PBEsol gives ReMoWO9 (P3m1) (remark: doubtful: it includes the strain energy of another functional's geometry) an energy of mixing from ReW2O9 and ReMo2O9 in the P-3m1 structure of -0.464 meV/atom.